Σ7 (321)[-111] symmetric tilt grain boundary in bcc Nb by r²SCAN -> shortest Nb-Nb distance 2.60 Å